Within EAM (force field), Co5Pd4Fe4 in I4/m, tetragonal is found to have a single-crystal elastic constant C44 of 84.38 GPa, an isotropic Poisson ratio (VRH) of 0.374, a polycrystalline P-wave velocity of 4.879 km s⁻¹, a speed of sound (shear waves, polycrystal) of 2.185 km s⁻¹ and a Debye temperature derived from elastic moduli of 315.6 K.
Within PET-OMat-S (machine-learned potential), CuTaTi2 in I4/mmm, tetragonal is found to have a single-crystal elastic constant C44 of 91.24 GPa, an isotropic Poisson ratio (VRH) of 0.310, a polycrystalline P-wave velocity of 4.953 km s⁻¹, a speed of sound (shear waves, polycrystal) of 2.598 km s⁻¹ and a Debye temperature derived from elastic moduli of 342.1 K.